When Ag3 Au1 Pd1 Sn1 [P1] is calculated with r2SCAN (remark: doubtful), the energy of mixing ΔE_mix (reference states: Ag4AuSn and Pd4AuSn, both in space group C2) is -26.98 meV/atom. We ran PBEsol+SOC on Ge2 Ir1 Sr1 [R-3m] and found that its average DOS within approximately ±0.2 eV of the Fermi level is 0.595 states/eV per atom. When Br1 H1 I1 Li1 [Pm] is calculated with PBEsol, the volume is 25.8 A^3/atom. When O1-NiO2 [P-3m1] is calculated with LDA+U, the computed band gap is 1.13 eV. We ran PBEsol on Cu1 Mo4 Pt3 [Amm2] and found that its K_0 is 284 GPa. We ran HSE06 on Pb1 S1 Se1 Sn1 [P21/m] and found that its ΔE_f is -0.48 eV atom⁻¹. When Ni2 Rh1 Ti1 [I4/mmm] (keeping the TiRhCu2 lattice) is calculated with r2SCAN, the average DOS within approximately ±0.2 eV of the Fermi level is 0.650 states/eV per atom, the mean magnitude of the group velocity on the Fermi surface is 2.702 10⁵ m/s, the spin polarization near E_F is -51.03 % and the largest atomic spin magnetic moment is 0.589 Bohr magnetons. We ran HSE12s on S4 Se2 V1 Zr2 [C2/m] (remark: doubtful: it includes the strain energy of another functional's geometry) and found that its energy of mixing ΔE_mix (reference states: VZr2S6 and VZr2Se6, both in space group P-31m) is -19.41 meV/atom.